DFT results

At the DD-r2SCAN + one-dimensional multiphonon theory with HSE06 coupling level, a N dopant on an O site in quartz-type GeO2 (net spin moment: 1 μB for charge 0, 0 μB for charge -1) (remark: other routes probably dominate; such values missed their lab check badly, and real capture can be far faster) shows an electron capture cross-section σn at 300 K via direct multiphonon emission, defect charge q = 0 before capture of 5.9e-23 cm². According to r2SCAN with a full core hole, an O atom (neighbours In at 2.05 Å (which has 4 O), In at 2.11 Å (6 O), In at 2.28 Å (6 O)) in amorphous multicomponent oxide with In, Ga and Zn cations in a mole ratio of 3:2:1 (undefected host, quenched structure no. 5, broadening width 1 eV, energies corrected to reproduce the experimental peak in ZnO) (remark: not checked against measurements; a learned potential made the glass) has an O K-edge XANES peak height (absolute cross section, peak 1 of 3) of 1.29 Mb, an O K-edge absorption cross section at the 2nd of 3 peaks of 0.62 Mb and an O K-edge absorption cross section at the 3rd of 3 peaks of 0.65 Mb. At the DD-r2SCAN level, a pair made of a substitutional C atom and a substitutional N atom in diamond-cubic Ge (net spin moment: 1 μB for charge 0, 0 μB for charge -1) shows a ΔQ in the one-dimensional configuration coordinate diagram (0/-1) of 1.52 amu^½ Å and a largest atomic displacement between the 0 and -1 charge states of 0.12 angstrom. According to transition-state theory on HSE06-D3(BJ)//r2SCAN+rVV10, the etch step (*O)SiF3 + HF(g) + HF(g) → *OH + HF(g) + SiF4(g) (HF breaking the last Si-O back bond, with a second HF as the proton's relay; once the site has reacted with 2 HF) on a-SiO2 (4.1 F/nm²) (initial d(Si-F) = 1.56, 1.57, 1.57 Å and d(Si-O) = 1.60 Å at the reacting Si, 1.60 Å bond broken, cell area 1.45 nm²) (remark: r2SCAN+rVV10 missed its lab check on barriers; one patch of a glass that a learned potential made; one site of one small amorphous model; the surface is metastable, as it has a lower form) has a log10(k/s⁻¹) for barrier crossing from the adsorbed state at 25 °C of -10.7, a log10(k/s⁻¹) for barrier crossing from the adsorbed state at 250 °C of -1.6 and a log10(k/s⁻¹) for barrier crossing from the adsorbed state at 600 °C of 3.2. At the DD-r2SCAN level, a pair made of a Ca dopant on an Al site and a Zn dopant on an Al site in alpha-Al2O3 (lowest-energy configuration for each charge state) (remark: the pair may not be bound; not checked against measurements) shows an Ω_rel for q = -2 with EF at the valence-band maximum of 19.5 Å3, a defect relaxation volume in charge state -2 at EF = E_CBM of 3.4 Å3, a formation energy shift per percent of tensile biaxial (001) strain, q = -2, at EF = EV of -755 meV/%, a rate of change of the formation energy with uniaxial-stress tensile strain along [100], q = -2, Fermi energy at the valence band edge, lowest value over orientations of -284 meV/% and a formation energy change per unit tensile strain under [100] uniaxial stress, highest value over orientations, q = -2, EF at the valence band maximum of -247 meV/%. At the harmonic transition-state theory on RPBE//rev-vdW-DF2 level, the reaction MoH2(EtCp)2* → MoH(EtCp)2* + H* on Mo(110) precovered with 9.1 H per nm² (A = 1.75 nm²) (remark: may be too fast, as any rise to the separated fragments isn't counted) shows a log10 of the reactive sticking coefficient at 300 °C, neglecting site blocking by the layer of 0.0. At the harmonic transition-state theory on optB88-vdW//rev-vdW-DF2 level, loss of the cyclic CCHCHCHCH ligand from adsorbed Rh(cyclo-CCHCHCHCH) to the Rh(111) surface, leaving Rh* (remark: the same calculation in rev-vdW-DF2 missed its lab check on barriers; an adsorbate's ring lies on the surface, and has nearly left its metal) shows a log10 kf(200 °C) in s⁻¹ of 3.6, a log10 kf(300 °C) in s⁻¹ of 5.2 and a log10 kf(400 °C) in s⁻¹ of 6.4. At the DFT (r2SCAN) level, a Ga atom (neighbours O at 1.81, 1.83, 1.85 and 1.87 Å; nearest metal Zn at 3.17 Å; 2.56 Å from the defect) at interstitial H (charge +1; as a hydroxyl; nearest metals Ga at 2.4 Å, Zn at 2.5 Å, Ga at 2.6 Å, Zn at 3.1 Å and Zn at 3.1 Å) in a-GaZnO (Ga:Zn = 1:1) (remark: not checked against measurements; a learned potential made the glass; includes a lasting rearrangement of the glass; without the cell's charged background, about 0.2 eV higher per unit of positive charge; with the core hole its sign may differ) shows an initial-state Ga 1s core-level shift (CLS) from the mean Ga binding energy in the defect-free film of 0.10 eV and a change in the atom's initial-state Ga 1s binding energy on introducing the defect of 0.30 eV. At the PBEsol on HSE06 geometries level, interstitial Ru in 4H-SiC [P63mc] (4H polytype, charge -1, spin 1/2, about C1 symmetry, nucleus: Si with 4 C at 1.86 to 2.01 Å and 1 Ru at 2.28 Å, 2.28 Å from the atom with the most spin) shows a ∫(ρ↑ − ρ↓) dV over the atom's Voronoi cell of 0.012 electrons. According to PBEsol ΔSCF on r2SCAN+rVV10 geometries, a surface Hf atom (bonded to 6 O, and to N of the adsorbate; 3.2 Å below the adsorbate-free surface's top heavy atom) beside intact adsorbed MeNH2 on non-crystalline HfO2 carrying 6.7 OH per nm² of surface (0.84 nm⁻² coverage) (remark: its lab check passed, but had no case like this; one small patch, and a learned potential made the glass; less sure for a transition metal in a compound) has a ΔEB(Hf 4f7/2) relative to the substrate line of 0.19 eV. According to ωB97M-V//r2SCAN+rVV10, the reaction SiH3(NiPr2) → SiH3* + NiPr2* (dissociative adsorption) on bare AlN(10-10) (0.93 nm² cell) (remark: r2SCAN+rVV10 missed its lab check on barriers; a barrierless path may exist; a lower path may exist) has a forward reaction barrier from the adsorbed state of 0.61 eV, an apparent activation energy (TS relative to the separated reactants) of -1.19 eV, a ΔE‡_rev of 1.15 eV and an overall barrier height, largest energy difference between any state and a later, higher one of 0.61 eV. At the r2SCAN+rVV10 level, an isolated slab with 6 metal-atom layers built from bulk non-polar Pbcn ZrO2 in the (100) orientation (indices w.r.t. 5.0×5.6×5.2 Å cell, O swapped for 2 F on both sides, 1× per side per 29 Å²) (remark: the same calculation in HSE06 missed its lab check; the Pbcn crystal isn't quite a minimum; the k-mesh can miss a band edge) shows an E_vac − E_VBM(bulk) averaged over both surfaces of 9.02 eV.